{"formula": "freestanding (01-12)-oriented α-Al2O3 (corundum structure, R-3c) film 8 cation layers thick", "case": "Miller indices referred to a 4.8 × 4.8 × 13.0 Å cell, 2 H2O adsorbed per 24 Å² surface cell on each side", "xc": "LDA on r2SCAN+rVV10 geometries", "remark": "the same calculation in r2SCAN+rVV10 missed its lab check", "γ_surf (mean of both faces, relative to the crystal and free H2O at 0 K) [J/m²]": -0.79, "integral adsorption energy per H2O, starting from the uncovered film (negative for exothermic uptake) [eV]": -2.144}
{"formula": "diamond cubic silicon", "sg": "Fd-3m", "case": "Y interstitial defect, overall spin moment 0 μB when the defect charge is +3, 1 μB when it is +2", "xc": "DFT-r2SCAN", "remark": "such values missed their lab check", "lattice relaxation energy in charge state +3, starting from the relaxed structure of charge state +2 [eV]": 0.06, "Huang–Rhys factor for lattice relaxation after the charge-state change +2 → +3, evaluated in charge state +3": 2.1, "effective vibrational energy ħΩ of the charge +3 state along the +3/+2 configuration coordinate [meV]": 30, "lattice relaxation energy in charge state +2, starting from the relaxed structure of charge state +3 [eV]": 0.06, "Huang–Rhys factor for lattice relaxation after the charge-state change +3 → +2, evaluated in charge state +2": 2.0, "effective vibrational energy ħΩ of the charge +2 state along the +3/+2 configuration coordinate [meV]": 29}
{"formula": "V_O–2F complex near the interface of a-SiO2 on a-InGaZnO4", "case": "a-InGaZnO4 side of interface 2, d = 0.7 Å", "xc": "HISS", "remark": "one site in one model; a lower structure may be missing; not checked against measurements", "ΔE of the passivation reaction with F2 molecules as reference, EF = midgap of a-InGaZnO4 (ΔE < 0 exothermic) [eV]": -5.22, "ΔE_rxn for passivation from 2 HF releasing H2 (exothermic negative), at mid-gap EF of amorphous InGaZnO4 [eV]": 0.86}
{"formula": "the gas-phase dissociation CF3OCHF2⁻ (in loosely held pieces) → CF3OCHF + F⁻", "case": "parent molecule: difluoromethyl trifluoromethyl ether", "xc": "ωB97M-V//ωB97X-D3(BJ)", "remark": "not checked against measurements", "reaction energy for dissociation at 0 K [eV]": 2.40}
{"formula": "bare Si0.5Ge0.5(001)-2×1 surface, epitaxially strained to silicon (−2.0%)", "case": "reaction PH3(g) → PH2* + H* (dissociative adsorption) at the two atoms of one dimer (bare Si and bare Si), surface supercell of 2.36 nm²", "xc": "transition-state theory on r2SCAN+rVV10", "remark": "this method missed its lab check on barriers; one random arrangement of the alloy", "log10 of the gas-surface reaction rate in s⁻¹ per free site at a reactant gas pressure of 1 Torr and 800 °C": 4.5, "log10 of the gas-surface reaction rate in s⁻¹ per free site at a reactant gas pressure of 1 Torr and 1000 °C": 4.2, "log10 of the rate coefficient in s⁻¹ for crossing the barrier out of the adsorbed state at 400 °C": 6.5, "log10 of the rate coefficient in s⁻¹ for crossing the barrier out of the adsorbed state at 600 °C": 7.9, "log10 of the rate coefficient in s⁻¹ for crossing the barrier out of the adsorbed state at 800 °C": 8.7, "log10 of the rate coefficient in s⁻¹ for crossing the barrier out of the adsorbed state at 1000 °C": 9.3}
{"formula": "bare copper(110)", "case": "reaction aniline → NHPh* + H* (by N-H scission), supercell area of 1.08 nm²", "xc": "RPBE//r2SCAN+rVV10", "remark": "not checked against measurements", "E(adsorbed products) − E(separated reactants), with the surface annealed [eV]": 0.80}
{"formula": "K single atom on pristine 1H-phase NbS2 monolayer, free-standing", "xc": "rev-vdW-DF2", "remark": "not checked against measurements", "activation energy for penetration of the sheet from the site where it lands [eV]": 7.51}
{"formula": "otherwise clean Ge(001)-2×1, strained by +1.5% in its plane", "case": "reaction SiH2* → SiH* + H* (decomposition of an adsorbed fragment; the group's H moves to a surface Ge atom that is bonded to its site) bridging neighbouring atoms of two dimers in one row (Ge and Ge), 2.64 nm² cell", "xc": "r2SCAN+rVV10", "remark": "a state with two lone dangling bonds may have a lower, spin-polarized form", "product-state bond length of the newly formed H–Ge bond [angstrom]": 1.54}
{"formula": "Zn_Sn in a puckered SnSe single layer without substrate", "xc": "dielectric-dependent range-separated hybrid r2SCAN", "remark": "such values missed their lab check", "(0/2−) CTL above the VBM [eV]": 1.88, "(0/2−) CTL below the CBM [eV]": 0.31, "vacuum-aligned ε(0/-2) [eV]": -3.20}
{"formula": "Rh self-diffusion along the coincidence interface of Rh(111) with O-terminated α-quartz SiO2(0001)", "case": "matched at 13:4 surface cells, rotated by 13.9°, SiO2 strained by -1.5% and -1.5%", "xc": "DFT-PBEsol", "remark": "the same calculation in r2SCAN missed its lab check; an idealized interface; metastable, as the host can rebuild around the defect", "activation energy for Rh self-interstitial migration along [-101] [eV]": 2.16, "activation energy for Rh self-interstitial migration along [1-21] [eV]": 2.16}
{"formula": "gaseous FeI2(CO)3", "case": "name: tricarbonyldiiodoiron", "xc": "ωB97X-D3(BJ)", "remark": "a ground state's spin is unsure", "zero-point vibrational energy [eV]": 0.702}
{"formula": "amorphous-like RuO2 layer on Ru(0001) with 3.8 surface OH per nm² (modelling Ru's native oxide)", "case": "reaction Ru(tmm)(CO)3 → Ru(tmm)(CO)2* + CO (Ru(tmm)(CO)3 = tricarbonyl(trimethylenemethane)ruthenium) at a full inhibitor layer of aniline (bound by aniline + OH* → C6H6N* + H2O; 3.8 per nm²), less one molecule per cell,, supercell area of 1.57 nm²", "xc": "optB88-vdW//r2SCAN+rVV10", "remark": "not checked against measurements; its electronic state is in doubt; one patch of a glass that a learned potential made", "ΔE_rxn (separated reactants → separated products) [eV]": 0.50}
{"formula": "hydroxylated anatase TiO2(001) at 4.7 terminal OH per 100 Å² after adsorbing 4.7 HCl per 100 Å²", "case": "cell area 1.28 nm²", "xc": "r2SCAN+rVV10", "⟨q_Bader⟩, added H, CN_O = 1 [e]": 0.62, "r(H-O), average bond length for added H atoms bonded to 1 O [angstrom]": 0.982}
{"formula": "dried amorphous SiO2, with strained, exposed Si and 1.4 free OH per nm²", "case": "O atom (bonded to P, and to Si of the surface) of intact adsorbed BuPO3H2, coverage 0.69 per nm²", "xc": "r2SCAN ΔSCF on r2SCAN+rVV10 geometries", "remark": "its lab check passed, but had no case like this; one small patch, and a learned potential made the glass; the surface is metastable, as it has a lower form; at best metastable, as a reacted form is lower", "EB(O 1s) (adsorbate-free surface E_vac = 0, calibrated to one experimental line) [eV]": 539.08, "O 1s core-level shift with respect to the substrate line [eV]": 0.91, "initial-state contribution to the substrate-referenced oxygen 1s binding-energy shift [eV]": 0.95, "O 1s final-state shift vs. the substrate line [eV]": -0.04}
{"formula": "gas-phase dissociative ionization e⁻ + SiMe3(NHMe) → SiMe2(NHMe)⁺ + CH3 + 2 e⁻", "xc": "PBE0-D3(BJ)//ωB97X-D3(BJ)", "remark": "not checked against measurements", "Eth (thermochemical, 0 K) [eV]": 9.29}
{"formula": "interstitial H in amorphous In-Ga-Zn oxide (In:Ga:Zn = 4:2:3)", "case": "charge +1, as a hydroxyl whose O is bonded to In at 2.22 Å, In at 2.29 Å, In at 2.36 Å, with the next O 2.55 Å from H", "xc": "DFT-r2SCAN", "remark": "a learned potential made the glass; this method's wavenumbers just missed their lab check", "harmonic vibrational frequency of the O-H stretch [cm^-1]": 3669, "length of the O–H bond [angstrom]": 0.971, "H Bader charge [e]": 0.58}